According to DFT (r2SCAN), SnFe$_4$Zr (F$\bar{4}$3m, no. 216) has a DOS at E$_F$ with SOC of 1.00 per eV per atom.
According to DFT (r2SCAN), TbAgSe2 (I41md) has an energy offset between the first and second valence bands of 0.00 eV.
According to DFT (r2SCAN), Cu$_2$Ge (I4/mmm, no. 139) has a perceptual lightness L* of 83, a CIE 1976 a* coordinate of 0.00, a CIELAB b* of 3 and a colour coordinate C* (CIELAB) of 3.
At the r²SCAN+SOC level, sodium pyrosulphate (P$\bar{1}$, no. 2) shows a bandgap (r2SCAN, SOC included) of 6.15 eV.
At the hybrid DFT (HSE06) level, Np$_3$PaCs$_4$S$_{12}$ (Im$\bar{3}$m, no. 229) shows a computed E$_g$ of 0.00 eV.
According to DFT (r2SCAN), ZnIrCa$_2$N (P4/mmm, no. 123) has an interband imaginary permittivity ε″ at 0.5 eV of 55, an interband imaginary permittivity ε″ at 0.75 eV of 48, an interband imaginary permittivity ε″ at 1 eV of 26, an interband imaginary permittivity ε″ at 1.25 eV of 23, an interband imaginary permittivity ε″ at 1.5 eV of 19 and an interband imaginary permittivity ε″ at 2 eV of 11.
According to r²SCAN+rVV10, CsUH2Br8 (P-1) has an average QTAIM charge of Cs of 0.87 e, an average QTAIM charge of U of 2.26 e, an average QTAIM charge of H of 0.19 e and an average QTAIM charge of Br of -0.44 e.
According to DFT (r2SCAN), GeO2 (R32) has an EFG tensor eigenvalue V$_{zz}$ for Ge of 2.77 ×10²¹ V/m², an asymmetry parameter of the electric field gradient at Ge of 0.15, an absolute value of the nuclear quadrupole coupling constant of germanium of 13.1 MHz and a highest Ge NQR frequency of 2.18 MHz.